Calculated properties

SCAN+rVV10 run on LaGeI [No. 164], sheet, layer count 2 (remark: doubtful) finished: density of states within about 0.2 eV of the Fermi energy = 0.295 states/eV per atom
r2SCAN meta-GGA run on hexagonal TaSi2, (11-20) surface, 3.2 Å thick (remark: doubtful) finished: density of states within about 0.2 eV of the Fermi energy = 0.446 states/eV per atom
r2SCAN meta-GGA run on TiRh4Al5 [No. 123], (110) surface, 8.3 Å thick finished: density of states within about 0.2 eV of the Fermi energy = 0.497 states/eV per atom
HSE06 hybrid DFT run on WPd3 [I4/mmm], (100) surface, 5.8 Å film finished: density of states within about 0.2 eV of the Fermi energy = 0.444 states/eV per atom
HSE03 run on Ba3Au2Ge4, (001) film, thickness ≈ 9 Å, indices referred to the ordered cell, Sr substituted for the outermost Ba finished: density of states within about 0.2 eV of the Fermi energy = 0.605 states/eV per atom
r2SCAN+SOC run on RuPtZnAl [No. 216], (110) surface, 4.2 Å thick finished: density of states within about 0.2 eV of the Fermi energy = 0.897 states/eV per atom
DFT (PBEsol) run on Ti5WGe2Si2 [No. 65], (010) surface, 8.7 Å thick finished: density of states within about 0.2 eV of the Fermi energy = 0.826 states/eV per atom
rev-vdW-DF2 run on YZn2Ge2 [No. 63] finished: density of states within about 0.2 eV of the Fermi energy = 0.309 states/eV per atom
TM run on MnRhNiAl [No. 216], (110) surface, 8.3 Å thick finished: density of states within about 0.2 eV of the Fermi energy = 0.513 states/eV per atom, degree of spin polarisation around EF = -15.18 %, max. atomic spin moment ms = 3.822 μB
r2SCAN meta-GGA run on PtGeSb [No. 14], (010) surface, 12.9 Å thick finished: density of states within about 0.2 eV of the Fermi energy = 0.269 states/eV per atom
HSE06+D3(BJ) run on LaTe2S [Cmcm], sheet, 1 layer finished: density of states within about 0.2 eV of the Fermi energy = 0.139 states/eV per atom
DFT-LDA run on Cu4As [No. 87] finished: density of states within about 0.2 eV of the Fermi energy = 0.295 states/eV per atom
DFT (PBEsol) run on PtAg3Zn4, (110) film, ~8 Å thick, outermost Ag replaced by Au (remark: doubtful) finished: density of states within about 0.2 eV of the Fermi energy = 0.306 states/eV per atom
DFT (PBEsol) run on SrRuPF [No. 129], (101) surface, 14.5 Å thick finished: density of states within about 0.2 eV of the Fermi energy = 0.283 states/eV per atom
SCAN+rVV10 run on Ra2Sn [No. 225] (remark: doubtful) finished: density of states within about 0.2 eV of the Fermi energy = 0.238 states/eV per atom
r2SCAN+SOC run on Sr2IrZn [No. 160] finished: density of states within about 0.2 eV of the Fermi energy = 0.711 states/eV per atom, average Fermi velocity = 4.008 10⁵ m/s
mBEEF run on V2MoS6 [No. 12], sheet, layer count 1 finished: density of states within about 0.2 eV of the Fermi energy = 0.376 states/eV per atom
DFT (PBEsol) run on Hf2Rh2In [No. 127], (100) surface, 11.3 Å thick (remark: doubtful) finished: density of states within about 0.2 eV of the Fermi energy = 0.499 states/eV per atom
r2SCAN+SOC run on Sc2Rh6B [No. 225], (111) surface, 13.7 Å thick finished: density of states within about 0.2 eV of the Fermi energy = 0.821 states/eV per atom
HSE06 hybrid DFT run on PtAg2Cu4 [No. 160] finished: density of states within about 0.2 eV of the Fermi energy = 0.254 states/eV per atom
HSE06 hybrid DFT run on tetragonal Sr2FeMoO6 [No. 87] finished: density of states within about 0.2 eV of the Fermi energy = 0.153 states/eV per atom, degree of spin polarisation around EF = -100 %, max. atomic spin moment ms = 4.029 μB
BEEF-vdW run on HfW2TiO8 [No. 44], (010) surface, 10.2 Å thick finished: density of states within about 0.2 eV of the Fermi energy = 0.304 states/eV per atom
DFT (PBEsol) run on Ta6Fe7 mu phase, (10-11) surface, 4.1 Å thick finished: density of states within about 0.2 eV of the Fermi energy = 1.221 states/eV per atom, degree of spin polarisation around EF = 0.97 %, max. atomic spin moment ms = 2.263 μB
HSE06 hybrid DFT run on V8Au [No. 139], (101) surface, 11.6 Å thick finished: density of states within about 0.2 eV of the Fermi energy = 0.778 states/eV per atom
DFT (PBEsol) run on Pt3Zn2 [No. 166], (10-11) surface, 4.8 Å thick finished: density of states within about 0.2 eV of the Fermi energy = 0.664 states/eV per atom
r2SCAN meta-GGA run on TaWN [No. 129], (100) surface, 9.2 Å thick finished: density of states within about 0.2 eV of the Fermi energy = 0.497 states/eV per atom
HISS run on LaNiCuSi2 [No. 119], (100) surface, 6.1 Å thick finished: density of states within about 0.2 eV of the Fermi energy = 0.452 states/eV per atom
HSE06 hybrid DFT run on LaC8 [No. 191], (10-11) surface, 6.3 Å thick finished: density of states within about 0.2 eV of the Fermi energy = 0.133 states/eV per atom
HSE06 hybrid DFT run on Ti2Nb, (001) film, thickness ≈ 13 Å finished: density of states within about 0.2 eV of the Fermi energy = 1.363 states/eV per atom
DFT (PBEsol) run on Ti3NbRu4 [No. 123] finished: density of states within about 0.2 eV of the Fermi energy = 0.457 states/eV per atom, Hill shear modulus = 104.1 GPa, Young's modulus E in the Hill approximation = 272.9 GPa, single-crystal elastic constant C11 = 408.3 GPa, single-crystal elastic constant C12 = 139.8 GPa, single-crystal elastic constant C13 = 167.5 GPa
HSE06 hybrid DFT run on BaZn2Si2 [I4/mmm], (100) surface, 6.7 Å film finished: density of states within about 0.2 eV of the Fermi energy = 0.249 states/eV per atom
PBEsol+SOC run on β-Co, (111) surface, 8.0 Å thick finished: density of states within about 0.2 eV of the Fermi energy = 0.815 states/eV per atom, max. atomic spin moment ms = 1.706 μB, max. abs. orbital moment on a single atom = 0.078 μB